Sc4Sn3Ge in Pmm2, -3% uniaxial strain along [001] by r2SCAN => distance from Sn to its farthest first-shell neighbor 3.185 Å, mean transverse strain ε_trans 0.528 %